Task: estimate the DFT-r2SCAN result for Fe₂SnGe in P6mm, No. 183.
Answer: crystal density 7.58 g/cc, energy relative to competing phases 111 meV atom⁻¹, crystal binding energy relative to isolated atoms 4.06 eV/atom and total density of states (TDOS) at EF 0.49 per eV per atom

Task: estimate the DFT-r2SCAN result for Ti₄Mn in P2₁3, No. 198.
Answer: crystal density 4.91 g/cc, energy relative to competing phases 56 meV atom⁻¹, crystal binding energy relative to isolated atoms 4.39 eV/atom and total density of states (TDOS) at EF 1.08 per eV per atom

Task: estimate the DFT-r2SCAN result for ZnAl₂Se₄ (zinc aluminum selenide) in P3m1, No. 156.
Answer: crystal density 4.45 g/cc, energy relative to competing phases 113 meV atom⁻¹ and crystal binding energy relative to isolated atoms 3.56 eV/atom
Measurements on ZnAl2Se4 (I-4) find a density of 4.3 g/cm³.

Q: What does DFT-r2SCAN give for In2HfGeTe6 in P21/m?
A: The crystal density is 6.37 g/cc, the energy relative to competing phases is 48 meV atom⁻¹, the crystal binding energy relative to isolated atoms is 3.36 eV/atom and the total density of states (TDOS) at EF is 0.15 per eV per atom.

Q: What does r²SCAN+rVV10 give for NaGaSn₇ in P4̄3m, No. 215?
A: The crystal density is 5.50 g/cc, the energy relative to competing phases is 22 meV atom⁻¹, the crystal binding energy relative to isolated atoms is 3.23 eV/atom and the total density of states (TDOS) at EF is 0.02 per eV per atom.

Task: estimate the DFT-r2SCAN result for Zn₃ZrO₅ in Pc, No. 7.
Answer: crystal density 5.43 g/cc, energy relative to competing phases 172 meV atom⁻¹ and crystal binding energy relative to isolated atoms 4.87 eV/atom

Q: What does r²SCAN+U give for NaCuO₂ (sodium cuprate(III)) in Fd3̄m, No. 227?
A: The crystal density is 4.95 g/cc and the energy relative to competing phases is 60 meV atom⁻¹.

Task: estimate the DFT-r2SCAN result for Dy₂Mn₃Si₅ in P4/mnc, No. 128.
Answer: crystal density 6.78 g/cc, energy relative to competing phases -11 meV atom⁻¹ and total density of states (TDOS) at EF 0.40 per eV per atom